Simulation summary

| formula | space group | theory | result |
|---|---|---|---|
| K$_2$H$_2$P$_2$O$_6$·H$_2$O | P2$_1$/c | DFT (r2SCAN) | number of electrons in occupied 3p states per K atom 6.0; occupied K 3p band centre relative to the VBM -11.24 eV; number of electrons in occupied 1s states per H atom 0.4; occupied H 1s band centre relative to the VBM -7.16 eV; number of electrons in occupied 3p states per P atom 1.6; occupied P 3p band centre relative to the VBM -5.21 eV |
| Y$_3$ScC$_2$Te$_2$ | P3m1 | DFT (r2SCAN) | number of electrons in occupied 4d states per Y atom 1.9; number of electrons in occupied 3d states per Sc atom 1.6; number of electrons in occupied 2p states per C atom 3.5; C 2p-band center vs. E$_F$ (occupied states) -1.70 eV; number of electrons in occupied 5s states per Te atom 1.7; Te 5s-band center vs. E$_F$ (occupied states) -11.54 eV |
| Cs3Ag(PO4)2 | C2/m | DFT (r2SCAN) | number of electrons in occupied 2p states per O atom 5.0; occupied O 2p band centre relative to the VBM -2.35 eV |
| Rh$_2$SbTe$_3$ | Pm | DFT (r2SCAN) | number of electrons in occupied 5s states per Te atom 1.8; Te 5s-band center vs. E$_F$ (occupied states) -12.44 eV; number of electrons in occupied 5p states per Te atom 4.0; Te 5p-band center vs. E$_F$ (occupied states) -4.30 eV |
| Cr$_2$Cu$_3$Sb$_4$ (chromium copper antimonide) | P6$_3$/mmc | DFT (r2SCAN) | number of electrons in occupied 5p states per Sb atom 3.6; Sb 5p-band center vs. E$_F$ (occupied states) -3.78 eV |
| Sc-Ag-In compound ScAgIn$_2$ | P4/mmm | DFT (r2SCAN) | number of electrons in occupied 5p states per In atom 2.3; In 5p-band center vs. E$_F$ (occupied states) -2.91 eV |
| LaScGeO$_5$ | C2/c | DFT (r2SCAN) | number of electrons in occupied 4s states per Ge atom 0.5; occupied Ge 4s band centre relative to the VBM -6.62 eV; number of electrons in occupied 4p states per Ge atom 1.0; occupied Ge 4p band centre relative to the VBM -3.85 eV; number of electrons in occupied 2p states per O atom 4.9; occupied O 2p band centre relative to the VBM -1.94 eV |
| Y-Cu-Ga compound Y$_4$Cu$_3$Ga | R$\bar{3}$m | DFT (r2SCAN) | number of electrons in occupied 4d states per Y atom 2.2; Y 4d-band center vs. E$_F$ (occupied states) -2.05 eV; number of electrons in occupied 3d states per Cu atom 9.7; Cu 3d-band center vs. E$_F$ (occupied states) -3.15 eV; number of electrons in occupied 4s states per Ga atom 1.2; Ga 4s-band center vs. E$_F$ (occupied states) -6.46 eV |
| ZnMnP2O7 | P21/c | r2SCAN+U | number of electrons in occupied 3d states per Zn atom 10; occupied Zn 3d band centre relative to the VBM -5.08 eV; number of electrons in occupied 3d states per Mn atom 5.2; occupied Mn 3d band centre relative to the VBM -2.05 eV; number of electrons in occupied 3p states per P atom 1.1; occupied P 3p band centre relative to the VBM -6.68 eV |
| ZnBrCl | Cmc2$_1$ | r2SCAN+rVV10 | number of electrons in occupied 3d states per Zn atom 10; occupied Zn 3d band centre relative to the VBM -5.28 eV; number of electrons in occupied 4p states per Br atom 5.6; occupied Br 4p band centre relative to the VBM -1.32 eV; number of electrons in occupied 3p states per Cl atom 5.7; occupied Cl 3p band centre relative to the VBM -1.96 eV |
| La-Pt-Cu compound LaPt$_2$Cu | R$\bar{3}$m | DFT (r2SCAN) | number of electrons in occupied 5d states per La atom 2.2; La 5d-band center vs. E$_F$ (occupied states) -3.23 eV; number of electrons in occupied 4f states per La atom 0.2; La 4f-band center vs. E$_F$ (occupied states) -2.53 eV; number of electrons in occupied 5d states per Pt atom 9.0; Pt 5d-band center vs. E$_F$ (occupied states) -3.49 eV |
| La-Fe-Ni compound LaFe$_2$Ni$_3$ | P6/mmm | DFT (r2SCAN) | number of electrons in occupied 3d states per Ni atom 8.8; Ni 3d-band center vs. E$_F$ (occupied states) -2.36 eV |
| YAu4Sb | F-43m | DFT (r2SCAN) | number of electrons in occupied 5p states per Sb atom 3.7; Sb 5p-band center vs. E$_F$ (occupied states) -3.03 eV |
| Ba$_3$NbAs$_3$O | Pnma | r2SCAN+rVV10 | number of electrons in occupied 4p states per As atom 4.4; occupied As 4p band centre relative to the VBM -1.26 eV; number of electrons in occupied 2p states per O atom 4.9; occupied O 2p band centre relative to the VBM -4.54 eV |
| YAsP4 | P21/m | DFT (r2SCAN) | number of electrons in occupied 3p states per P atom 3.5; occupied P 3p band centre relative to the VBM -3.70 eV |
| Li4Al3Ge3O12I | P-43n | DFT (r2SCAN) | number of electrons in occupied 2p states per O atom 5.2; occupied O 2p band centre relative to the VBM -3.09 eV; number of electrons in occupied 5p states per I atom 5.6; occupied I 5p band centre relative to the VBM -0.05 eV |